Computed values

| Compound | Space group | Case | Theory | Remark | Result | observed |
|---|---|---|---|---|---|---|
| Ga5P2As3 | I-4m2, tetragonal | +1% uniaxial strain along [100] | GGA-PBE | - | lattice parameter c 28.11 angstrom; crystal density 4.656 g/cm^3; mean NN distance 2.442 angstrom; shortest Ga–X distance (X in the first shell) 2.409 angstrom; distance from Ga to its farthest first-shell neighbor 2.480 angstrom; average strain perpendicular to the loading direction -0.210 % | - |
| Pd2Au3Ag2Si3 | P2/m, monoclinic | - | PET-OMat-S (machine-learned potential) | - | bulk modulus K 114 GPa | - |
| Na3BaLuSe4 | P-43m, cubic | - | GGA-PBEsol | - | electron effective mass 0.30 mₑ | - |
| Sn4S5Se3 | Cm, monoclinic | - | GLLB-SC | doubtful | hole effective mass (harmonic mean over directions) 0.613 mₑ | - |
| Ni3Au3Sn2 | R-3m | +2% biaxial strain in the (10-10) plane | MACE-MPA-0 (machine-learned potential) | - | strain energy Es 3.583 meV atom⁻¹; half-trace of the in-plane stress tensor (compression negative) 1.775 GPa | - |
| cubic germanium(II) telluride | Fm-3m, cubic | +1.5% biaxial strain in the (001) plane | GGA-PBEsol | doubtful | strain energy Es 5.677 meV atom⁻¹ | - |
| MnSeTe | P21/c, monoclinic | +2.4% uniaxial strain along [001] | GGA-PBEsol | doubtful | strain energy Es 4.711 meV atom⁻¹ | - |
| AgHg2GaS4 | Pmn21 | - | SevenNet-l3i5 (machine-learned potential) | - | formation energy per atom -0.3 eV per atom | - |
| In2GaSb3 | I-4m2 | - | GGA-PBEsol | - | lowest optical phonon frequency at Γ (imaginary shown as negative) 33.47 cm^-1 | - |
| MoO2 (molybdenum(IV) oxide) | P42/mnm, tetragonal | on the lattice of MnO2 | GGA-PBE | - | electronic density of states near the Fermi level (within about 0.4 eV) 0.577 states/eV per atom | - |
| TiSi (titanium monosilicide) | Cmmm, orthorhombic | -3% uniaxial strain along [001] | PET-OMAD-S (machine-learned potential) | without LO-TO splitting | highest optical phonon frequency at Γ 389 cm^-1 | - |
| B3N2P | Cm, monoclinic | -1.2% uniaxial strain along [010] | DFT-LDA | doubtful | hole effective mass (harmonic mean over directions) 0.420 mₑ | - |
| NbMo2ReS8 | P3m1, trigonal | +3% biaxial strain in the (0001) plane | rev-vdW-DF2 | - | unit cell dimension a 3.317 angstrom; lattice parameter c 23.93 angstrom; crystal density 5.296 g/cm^3; mean NN distance 2.443 angstrom; shortest Re–X distance (X in the first shell) 2.404 angstrom; distance from Re to its farthest first-shell neighbor 2.413 angstrom | - |
| TiRuNiAl | P4mm | - | GGA-PBEsol | - | crystal density 7.415 g/cm^3; mean NN distance 2.554 angstrom; unit cell dimension a 3.038 angstrom; lattice parameter c 5.693 angstrom; average Ru-site bond length (8 nearest neighbors) 2.590 angstrom | - |
| PbFCl | F-43m | - | DFT-LDA | - | crystal density 6.607 g/cm^3; mean NN distance 2.774 angstrom; unit cell dimension a 6.407 angstrom; average Pb-site bond length (8 nearest neighbors) 2.774 angstrom | PbFCl (matlockite, P4/nmm): density 7.05 g/cm³ |
| Hf3NbSe8 | - | sheet | r²SCAN | - | work function Φ 5.1 eV | - |